Computed values

Sc5Co4Ag (P4/mmm) by r²SCAN → principal component of the electric field gradient at the silver site -6.61 ×10²¹ V/m², η of the EFG at Ag 0.00
Fe₂NaKI₈ (C2/m) by r2SCAN+U+rVV10 → principal component of the electric field gradient at the potassium site -1.00 ×10²¹ V/m², η of the EFG at K 0.95, abs(CQ) for K 1.45 MHz, highest NQR transition frequency for K 0.828 MHz, principal component of the electric field gradient at the sodium site -0.132 ×10²¹ V/m², η of the EFG at Na 0.91
PtYSi₃ (I4mm) by r²SCAN → principal component of the electric field gradient at the yttrium site 0.87 ×10²¹ V/m², η of the EFG at Y 0.00
Co₃La₂Ge (R3̄m) by r²SCAN → principal component of the electric field gradient at the lanthanum site -2.75 ×10²¹ V/m², η of the EFG at La 0.00, abs(CQ) for La 13.7 MHz, highest NQR transition frequency for La 2.93 MHz, principal component of the electric field gradient at the cobalt site -3.23 ×10²¹ V/m², η of the EFG at Co 0.81
Na₂Ni(C₅O₅)₂·6H₂O (P1̄) by r2SCAN+U+rVV10 → principal component of the electric field gradient at the sodium site -0.65 ×10²¹ V/m², η of the EFG at Na 0.38, abs(CQ) for Na 1.63 MHz, highest NQR transition frequency for Na 0.836 MHz, principal component of the electric field gradient at the nickel site -4.63 ×10²¹ V/m², η of the EFG at Ni 0.83
Bi₄Pd₃RhBa₂ (P4̄m2) by r2SCAN+rVV10 → principal component of the electric field gradient at the barium site 0.46 ×10²¹ V/m², η of the EFG at Ba 0.46, abs(CQ) for Ba 2.60 MHz, highest NQR transition frequency for Ba 1.35 MHz, principal component of the electric field gradient at the rhodium site 1.73 ×10²¹ V/m², η of the EFG at Rh 0.00
RuPrBa₂O₆ (C2/m) by r²SCAN → principal component of the electric field gradient at the barium site -2.95 ×10²¹ V/m², η of the EFG at Ba 0.83, abs(CQ) for Ba 16.9 MHz, highest NQR transition frequency for Ba 9.35 MHz, principal component of the electric field gradient at the ruthenium site 0.27 ×10²¹ V/m², η of the EFG at Ru 0.27
RbIO₂Cl₂ (Cmcm) by r2SCAN+rVV10 → principal component of the electric field gradient at the oxygen site 15.7 ×10²¹ V/m², η of the EFG at O 0.09, abs(CQ) for O 9.75 MHz, highest NQR transition frequency for O 2.92 MHz
PbPd₃ (Pm3̄m) by r²SCAN → principal component of the electric field gradient at the palladium site -8.14 ×10²¹ V/m², η of the EFG at Pd 0.00, abs(CQ) for Pd 130 MHz, highest NQR transition frequency for Pd 39.0 MHz, principal component of the electric field gradient at the lead site 0.00 ×10²¹ V/m²
TaNb2In (P4/mmm) by r²SCAN → principal component of the electric field gradient at the tantalum site -8.33 ×10²¹ V/m², η of the EFG at Ta 0.00, abs(CQ) for Ta 639 MHz, highest NQR transition frequency for Ta 137 MHz, principal component of the electric field gradient at the niobium site -8.15 ×10²¹ V/m², η of the EFG at Nb 0.54
Sm3RuO7 (Amm2) by r²SCAN → principal component of the electric field gradient at the ruthenium site 7.47 ×10²¹ V/m², η of the EFG at Ru 0.02, abs(CQ) for Ru 83.1 MHz, highest NQR transition frequency for Ru 24.9 MHz
Li₂CsI₂Cl (Cmcm) by r2SCAN+rVV10 → principal component of the electric field gradient at the cesium site 3.96 ×10²¹ V/m², η of the EFG at Cs 0.02, abs(CQ) for Cs 0.328 MHz, highest NQR transition frequency for Cs 0.070 MHz, principal component of the electric field gradient at the lithium site 0.044 ×10²¹ V/m², η of the EFG at Li 0.37
ZnNaRbS₂ (C2/c) by r2SCAN+rVV10 → principal component of the electric field gradient at the rubidium site 4.08 ×10²¹ V/m², η of the EFG at Rb 0.29, abs(CQ) for Rb 13.2 MHz, highest NQR transition frequency for Rb 6.67 MHz, principal component of the electric field gradient at the sodium site 1.06 ×10²¹ V/m², η of the EFG at Na 0.14
Mg₄La₃Ca (Pmmm) by r²SCAN → principal component of the electric field gradient at the calcium site 1.06 ×10²¹ V/m², η of the EFG at Ca 0.09, abs(CQ) for Ca 1.04 MHz, highest NQR transition frequency for Ca 0.223 MHz
SrCoIn5 (P4/mmm) by r²SCAN → principal component of the electric field gradient at the strontium site 1.27 ×10²¹ V/m², η of the EFG at Sr 0.00, abs(CQ) for Sr 9.37 MHz, highest NQR transition frequency for Sr 1.56 MHz, principal component of the electric field gradient at the cobalt site 0.08 ×10²¹ V/m², η of the EFG at Co 0.00
Sr2Pd4GaSb3 (P-4m2) by r²SCAN → principal component of the electric field gradient at the strontium site 1.15 ×10²¹ V/m², η of the EFG at Sr 0.97, abs(CQ) for Sr 8.48 MHz, highest NQR transition frequency for Sr 1.30 MHz, principal component of the electric field gradient at the gallium site -3.95 ×10²¹ V/m², η of the EFG at Ga 0.00
RhSc₃O (Cmcm) by r²SCAN → principal component of the electric field gradient at the rhodium site -4.83 ×10²¹ V/m², η of the EFG at Rh 0.99, principal component of the electric field gradient at the oxygen site 1.68 ×10²¹ V/m², η of the EFG at O 0.29, abs(CQ) for O 1.04 MHz, highest NQR transition frequency for O 0.307 MHz
La2Rh2Sn (C2/c) by r²SCAN → principal component of the electric field gradient at the lanthanum site 9.16 ×10²¹ V/m², η of the EFG at La 0.94, abs(CQ) for La 45.6 MHz, highest NQR transition frequency for La 8.85 MHz, principal component of the electric field gradient at the rhodium site 13.0 ×10²¹ V/m², η of the EFG at Rh 0.35
Nb₄InS₈ (P6₃/mmc) by r²SCAN → principal component of the electric field gradient at the indium site -5.25 ×10²¹ V/m², η of the EFG at In 0.00, abs(CQ) for In 98.1 MHz, highest NQR transition frequency for In 16.3 MHz
SiSe₂ (P2₁/c) by r2SCAN+rVV10 → principal component of the electric field gradient at the silicon site 0.59 ×10²¹ V/m², η of the EFG at Si 0.19
IrK₄H₆ (Im3̄m) by r²SCAN → principal component of the electric field gradient at the potassium site -6.50 ×10²¹ V/m², η of the EFG at K 0.00, abs(CQ) for K 9.47 MHz, highest NQR transition frequency for K 4.74 MHz, principal component of the electric field gradient at the iridium site 0.00 ×10²¹ V/m², principal component of the electric field gradient at the hydrogen site 1.13 ×10²¹ V/m²
ordered SnTe₀.₅S₁.₅ (C2/m) by r2SCAN+rVV10 → principal component of the electric field gradient at the tellurium site -3.56 ×10²¹ V/m², η of the EFG at Te 0.41
Au₂SrBaP₂ (P3̄m1) by r²SCAN → principal component of the electric field gradient at the barium site -5.53 ×10²¹ V/m², η of the EFG at Ba 0.00, abs(CQ) for Ba 31.6 MHz, highest NQR transition frequency for Ba 15.8 MHz, principal component of the electric field gradient at the strontium site -1.07 ×10²¹ V/m², η of the EFG at Sr 0.00
Al₂Rh₄MgSc (P4/mmm) by r²SCAN → principal component of the electric field gradient at the scandium site -0.17 ×10²¹ V/m², η of the EFG at Sc 0.00, abs(CQ) for Sc 0.880 MHz, highest NQR transition frequency for Sc 0.189 MHz, principal component of the electric field gradient at the magnesium site 0.08 ×10²¹ V/m², η of the EFG at Mg 0.00